We ran DFT-LDA on ZrTiSe2Te2 in P2/m (remark: doubtful: it includes the strain energy of another functional's geometry) and found that its formation energy per atom is -0.99 eV per atom.

When tetragonal V₃Rh₂Pt in P4/mmm, #123 is calculated with DFT-LDA (remark: doubtful: it includes the strain energy of another functional's geometry), the formation energy per atom is -0.42 eV per atom.

When Pb2Sn4S3Se3 in P-3m1 is calculated with GGA-PBEsol, the formation energy per atom is -0.49 eV per atom.

When cubic Co₇Ni in Fm3̄m, #225 is calculated with r2SCAN meta-GGA (remark: doubtful: it includes the strain energy of another functional's geometry), the formation energy per atom is -0.01 eV per atom.

We ran r2SCAN meta-GGA on orthorhombic ordered In₀.₅Ga₀.₅Te₀.₅S₀.₅ in Ima2, #46 and found that its formation energy per atom is -0.48 eV per atom.

We ran HSE06 hybrid DFT on LaCuGa in P-62m (remark: doubtful: it includes the strain energy of another functional's geometry) and found that its formation energy per atom is -0.47 eV per atom.

When rhombohedral Y₂SiSe in R3̄m, #166 is calculated with r2SCAN-L (remark: doubtful: it includes the strain energy of another functional's geometry), the formation energy per atom is -1.45 eV per atom.

When rhombohedral K₂PbW₂O₈ in R3̄m, #166 is calculated with GAM, the formation energy per atom is -1.84 eV per atom.

We ran rVV10 on rhombohedral VSe₂H in R3m, #160 and found that its formation energy per atom is -0.47 eV per atom.

When orthorhombic Co₃Ni₃In₂ in Fmmm, #69 is calculated with HSE06 hybrid DFT (remark: doubtful: it includes the strain energy of another functional's geometry), the formation energy per atom is -0.02 eV per atom.

We ran DFT-LDA on tetragonal Ga₂Al₂B₃As₇ in I4̄m2, #119 (remark: doubtful: it includes the strain energy of another functional's geometry) and found that its formation energy per atom is -0.08 eV per atom.

When tetragonal ordered Ta₀.₂Nb₀.₈Mn in P4/mmm, #123 is calculated with r2SCAN meta-GGA, the formation energy per atom is -0.03 eV per atom.

We ran GGA-PBEsol on orthorhombic Sr₂Pd₃ in Cmce, #64 and found that its formation energy per atom is -0.59 eV per atom.

When monoclinic PtPdZn₄ in C2/m, #12 is calculated with optB86b-vdW (remark: doubtful: it includes the strain energy of another functional's geometry), the formation energy per atom is -0.40 eV per atom.

When MgNiO3 in R-3 is calculated with GGA-PBEsol, the formation energy per atom is -1.57 eV per atom.

We ran r2SCAN+rVV10 on tetragonal ScFeAl₂ in P4/mmm, #123 and found that its formation energy per atom is -0.32 eV per atom.